Computed values

- NaLiF2 in R-3m: HSE06 theoretical E_g^dir 9.62 eV
- SnPd2Sm in P63/mmc, #194: PBE (remark: 4f levels left out) theoretical electronic band gap 0.00 eV
- NbEuO2N in P4/mmm, #123: r2SCAN formation energy per atom -2.48 eV/atom
- Ir4KSiAs2 in P4/mmm, #123, no spin: r2SCAN cell volume per atom 18.8 Å^3/atom
- CdNa2SiO4 in I-42m, #121: r2SCAN crystallographic density D_x 3.85 g/cc, energy above the convex hull of competing phases 46 meV atom⁻¹, crystal binding energy relative to isolated atoms 4.59 eV/atom
- Al2Co4ScLu in P4/mmm, #123: r2SCAN magnetic moment 0.00 μB/atom
- PbRaSe2 in R-3m, #166: r2SCANh theoretical electronic band gap 2.28 eV
- MoPt2-type Ni2V: r2SCAN bulk modulus K 235 GPa
- europium polonide (EuPo) in Fm-3m, #225: r2SCAN+rVV10 magnetic moment 3.50 μB/atom
- AlFeIr2 in P4/mmm, #123: r2SCAN cell volume per atom 13.5 Å^3/atom
- Pa2Pb2Ba3O12 in P4/mmm, #123: r2SCAN crystallographic density D_x 7.65 g/cc, energy above the convex hull of competing phases 15 meV atom⁻¹, crystal binding energy relative to isolated atoms 5.86 eV/atom
- potassium tritelluride (K2Te3) in Imma, #74: HSE06 theoretical E_g^dir 0.83 eV
- Cr3SeCl7 in P3m1, #156: r2SCAN+rVV10 (remark: the magnetic order is undecided) largest atom-resolved magnetic moment 2.77 Bohr magnetons, saturation magnetisation μ_0M_s 0.43 T, magnetic energy difference ΔE = E_other − E_FM (lowest-energy other order) 0.0 meV per magnetic atom
- CoCuF6 in R-3, #148: HSE06 theoretical E_g^dir 3.02 eV, crystallographic density D_x 4.51 g/cc
- Cr2Fe2KO7 in P312, #149: r2SCAN+U theoretical E_g^dir 0.48 eV
- tantalum diselenide (TaSe2) in Imm2, #44: PBE formation energy per atom -0.60 eV/atom